Calculated properties

At the PBE0-D3(BJ)//ωB97X-D3(BJ) level, gaseous MoCl(NCMe)⁻ (quintet, rearranged, anion of: (acetonitrile)chloromolybdenum) (remark: the singlet is spin-contaminated, so the true gap may differ much) shows a quintet-to-singlet electronic energy change of 0.82 eV.